Crystal, System, Functional, "Distance from the V atom to its nearest neighbour, O (charge +1) [Å]", Displacement of the V atom from the lattice site (charge +1) [Å], "Distance from the V atom to its nearest neighbour, O (charge 0) [Å]", Displacement of the V atom from the lattice site (charge 0) [Å], "Distance from the V atom to its nearest neighbour, O (charge -1) [Å]", Displacement of the V atom from the lattice site (charge -1) [Å]
tetragonal PbTiO3, titanium-site vanadium, DD-RSH-CAM, 1.59, 0.05, 1.62, 0.01, 1.83, 0.01